Computed values

Compound  Symmetry  Case  Method  Remark  Result
V_O with added H near the a-Al2O3/a-InGaZn4O7 interface  -  z = 0.2 Å into amorphous InGaZn4O7, with z = 0 at interface 2  HISS  one site in one model; a lower structure may be missing; the passivant doesn't stay bonded at the defect; includes a wider rearrangement of the stack; not checked against measurements  reaction energy of passivation with H2 as the atomic reservoir, EF at midgap of amorphous InGaZn4O7 (negative if exothermic) -2.29 eV
non-crystalline Si3N4  -  reaction Si-N + NH3 → Si-NH2 + H-N of one molecule with one Si-N bond, single reaction site picked for a low TS: breaking bond 1.8 Å, first shell of attacked Si 4 N, first shell of leaving N 3 Si, angles to the bond at leaving atom 114° and 115°  transition-state theory on r2SCAN+rVV10  not checked against measurements; a learned potential made the glass; other bonds change too; the attacked bond doesn't fully break; no tunnelling or back reaction  log10 of the reaction rate per bond in s⁻¹ at 400 °C, in equilibrium with the gas at 1 bar -2.8; log10 of the reaction rate per bond in s⁻¹ at 900 °C, in equilibrium with the gas at 1 bar 0.2
W at the (10-13)[1-210] symmetric tilt grain boundary in hcp Ru  -  substituting for Ru, 4.5 solute atoms per nm²  LAK + Landauer transport  the same calculation in r2SCAN missed its lab check on pure metals' clean boundaries; may not be converged  ΔγGB (specific resistance change from the clean GB) 0.104 fΩ m²; RA product 0.423 fΩ m²; average electron reflection coefficient 42.7 %; Landauer conductance per unit area 1.010 ×10¹⁵ S/m²
a free-standing (001) film of 8 cation layers cut from polar orthorhombic (Pca21) HfO2  -  polar axis c, with 1 × (OH⁻ added on the positive face and H⁺ added on the negative face) per 26 Å² cell  r2SCAN+rVV10  not checked against measurements  cation-plane spacing d(1–2), numbered inwards from the face at the positive end of the polarisation 2.418 Å; cation-plane spacing d(2–3), numbered inwards from the face at the positive end of the polarisation 2.502 Å; cation-plane spacing d(3–4), numbered inwards from the face at the positive end of the polarisation 2.505 Å; cation-plane spacing d(4–5), numbered inwards from the face at the positive end of the polarisation 2.513 Å; cation-plane spacing d(5–6), numbered inwards from the face at the positive end of the polarisation 2.512 Å; cation-plane spacing d(6–7), numbered inwards from the face at the positive end of the polarisation 2.529 Å
gas-phase ion-pair formation e⁻ + InMe(NiPr2) → InMe⁻ + NiPr2⁺ (rearranged) + e⁻  -  -  r2SCAN-D4//ωB97X-D3(BJ)  not checked against measurements  thermodynamic threshold (T = 0 K) 5.99 eV
Ti2Ni-type CoHf2  -  structure optimized with r2SCAN  r2SCAN + Boltzmann transport with a constant relaxation time  this method missed its lab check on Hall coefficients for a constant mean free path  ordinary Hall effect (OHE) coefficient at 295 K (weak field, negative for electrons) -3.30 ×10⁻¹⁰ m³/C
SiBCN (amorphous, 8 at% H, model formula Si28B24N54C8H10)  -  one triplet O2 molecule  PBE0-D3(BJ) on r2SCAN+rVV10 geometries  not checked against measurements; the glass is a bond-switching model; the search can miss sites where the gas takes an electron or reacts; for the intact gas, which may also react with the glass; may be too low, as a cell with no path isn't counted; in some cells another electronic state may be lower, or the gas reacts beyond the saddle, or counted from a lower form of the glass, or the gas is partly an ion, which semilocal DFT favours, or some of the gas's spin passes to the glass  4-cell median of the bottleneck energy on the easiest permeation path through the glass, relative to the permeant in vacuum 1.21 eV
bare Mo(110)  -  ordered monolayer of the amine C6H7N (R-NH2 → RNH2*, R = phenyl), 4.09 molecules per nm², 2 per cell  optB88-vdW on rev-vdW-DF2 geometries  not checked against measurements  reaction energy per molecule relative to the uncoated surface and gas-phase molecules (negative = favorable) -1.22 eV
AlH2Br* decomposition to AlHBr* + H* on Al3Sc(111)  -  -  non-spin-polarized r2SCAN+rVV10//rev-vdW-DF2  the same calculation in rev-vdW-DF2 missed its lab check; these minima needn't be the lowest  ΔE‡_fwd relative to the local minimum adjoining the TS on the reactant side -0.008 eV; reverse barrier from the local minimum just after the transition state 0.193 eV
alpha-Al2O3  R-3c  Si on Al's site next to a vacancy of Al, charge -2  r2SCAN  -  q_Bader(Al) for one atom 1.1 Å from the defect center 2.51 e; O Bader charge (mean of 3 atoms, 1.7 Å from defect centre) -1.67 e; O Bader charge (mean of 3 atoms, 2.6 Å from defect centre) -1.67 e; O Bader charge (mean of 3 atoms, 2.7 Å from defect centre) -1.64 e; O Bader charge (mean of 3 atoms, 4.6 Å from defect centre) -1.66 e; O Bader charge (mean of 3 atoms, 4.7 Å from defect centre) -1.64 e
interstitial C solute at the asymmetric θ-CuAl2 grain boundary with boundary planes (-5 -3 4) and (-3 2 1) and misorientation angle 31°  -  site ranked 50 of 95 by stability with a machine-learned interatomic potential (1 = most stable), 0.91 solute atoms/nm²  r2SCAN  -  d_min(C-Al) 1.98 Å; Voronoi volume of the carbon solute atom 9.8 Å3
a-In–Ga–Zn–O with cation ratio In:Ga:Zn = 4:2:3  -  Ga atom (with a share of the trapped electrons; neighbours O at 1.82, 1.84 and 1.90 Å; nearest metal In at 2.90 Å; 1.59 Å from the defect) at an O vacancy (charge 0; the missing O was bonded to 2 In and 1 Ga; nearest metals Ga at 1.6 Å, In at 1.8 Å, In at 1.9 Å, In at 3.1 Å and Ga at 3.3 Å)  r2SCAN  such values missed their lab check; a learned potential made the glass  ⁷¹Ga C_Q 15.0 MHz; ηQ 0.52
gaseous TaS2  -  name: tantalum disulfide  ωB97M-V//ωB97X-D3(BJ)  spin-contaminated  proportion of Ta 5d character in the extra electron's orbital in the optimised anion structure 43 %; proportion of Ta 6s character in the extra electron's orbital in the optimised anion structure 43 %; proportion of S 3p character in the extra electron's orbital in the optimised anion structure 7 %; fraction of the relaxed anion's excess-electron orbital outside the occupied free-atom shells 7 %; r.m.s. radius of the attached electron's orbital in the geometry-optimised anion 1.8 Å
LaO⁻ formation by electron attachment to gas-phase LaOCl with loss of a neutral chlorine atom  -  -  PBE0-D3(BJ)//ωB97X-D3(BJ)  not checked against measurements  thermodynamic threshold (T = 0 K) 3.98 eV
Ta(HF)NF4 adsorbed on N-terminated ε-TaN(10-11)  -  -  optB88-vdW//rev-vdW-DF2  the same calculation in rev-vdW-DF2 missed its lab check; some starts fell apart, so it may be short-lived  formation energy ΔEf with respect to solid tantalum and gaseous HF, NH3 and H2 -8.55 eV
single N-for-O substitution in an amorphous oxide with cation composition In:Ga:Zn = 1:1:2  -  site mean  HISS  a learned potential made the glass; not checked against measurements, and a related check on crystals missed; a single hole may be bound too weakly  trap depth Ec − Et (+/0) 1.62 eV; trap depth Ec − Et (0/-) 1.33 eV; trap level Et − Ev (+/0) 1.78 eV; trap level Et − Ev (0/-) 2.08 eV
an extra Cu atom in amorphous Al3O3N  -  charge -1, Fermi level at mid-gap, mean over cells' lowest sites  PBEsol on r2SCAN geometries  not checked against measurements; a learned potential made the glass  solution energy with bulk copper as the reference state 3.38 eV; solution energy relative to a free Cu atom -0.70 eV
Sc dopant on the Hf site at the 180° (100) domain wall in orthorhombic Pca2_1 HfO2  -  with the tetragonal pattern reversed and the polar layers in register, charge -1, defect at (0, 0, 0) of the non-polar parent's cell, one defect per 51 Å² of wall, wall moving with oxygen crossing the cation plane  LDA on r2SCAN+rVV10 geometries  not checked against measurements  ΔE‡ for motion of the undefected domain wall, same area of wall 0.124 eV
a-TiO2 (4.1 OH/nm²)  -  reaction O-H* + TiCl4 → O-TiCl3* + HCl, slab cell with a surface area of 1.46 nm²  r2SCAN+rVV10  this method missed its lab check on barriers; a higher saddle may lie on the way; one patch of a glass that a learned potential made; the adsorbed molecule has a nearly broken bond  activation energy Ea referenced to the adsorbed state 0.48 eV
the coincidence interface of W(110) with N-terminated TiN(111)  -  matched at 14:13 surface cells, rotated by 0.8°, TiN strained by 0.8% and -2.2%  r2SCAN+rVV10  not checked against measurements; an idealized interface; its electronic or magnetic state is unsure  work of separation on the W side of the interface, with the W interfacial layer left behind 7.36 J/m2
pair of neutral Co and As atoms in vacuum  -  head-on approach along the lowest potential curve found, at the stated c.m. energy  scalar-relativistic CCSD(T)  not checked against measurements  minimum internuclear distance at a collision energy of 1 eV 1.720 Å; minimum internuclear distance at a collision energy of 3 eV 1.614 Å; minimum internuclear distance at a collision energy of 10 eV 1.438 Å; minimum internuclear distance at a collision energy of 30 eV 1.236 Å
beta-gallium(III) oxide  C2/m  C_O, threefold (two tetrahedral Ga neighbors) O site, charge +4, C relaxed off the site, like an interstitial beside a vacancy, no free-carrier scattering, 1e20 defects/cm³, axes b < c < a  r2SCAN + T-matrix and Boltzmann transport  this method missed its lab check on dopants that give free carriers; the defect's scattering is probably a little low; rough, as a distortion around the defect is nearly unstable  κL along a at 300 K 7.45 W/m-K; lattice thermal conductivity along the b axis at 300 K 11.1 W/m-K; phonon thermal conductivity normal to the (001) plane at 300 K 10.2 W/m-K
Mo(N(CH3)2)N adsorbed on Mo/N-terminated β-Mo2N(001)  -  -  RPBE//rev-vdW-DF2  the same calculation in rev-vdW-DF2 missed its lab check  formation energy ΔEf with respect to solid molybdenum and gaseous CH4, NH3 and H2 2.97 eV
HF on Si(111) whose top Si atoms each carry one Cl  -  0.87 intact molecules per nm²  r2SCAN+rVV10  -  shortest nonbonded distance from H of the adsorbed species to Cl of the substrate surface 2.66 Å; largest Δr(F–H) upon adsorption 0.005 Å